Molybdenum replacing boron in c-BN (chemical potentials referenced to the elemental phases) was studied in rev-vdW-DF2 with HSE06 band edges (remark: not converged with the cell's size; not checked against measurements), where its ΔH$_{f}$ (E$_{F}$ = E$_{VBM}$ + E$_{g}$/2) equals 10.80 eV and its stable charge state q at midgap E$_{F}$ equals 1 e.

Within LAK on r2SCAN geometries, a Ga atom (bonded to 4 O; 3.70 Å from the defect) at an O vacancy holding one H (charge +1; as H on metal; the missing O was bonded to 2 Ga and 1 Zn; nearest metals Ga at 1.8 Å, Ga at 2.1 Å, Ga at 3.2 Å, Zn at 3.4 Å and Zn at 3.4 Å) in non-crystalline In–Ga–Zn oxide with [In]:[Ga]:[Zn] = 1:1:2 (remark: such values missed their lab check; a learned potential made the glass; includes a lasting rearrangement of the glass) is found to have a C_Q(⁷¹Ga) of 10.1 MHz.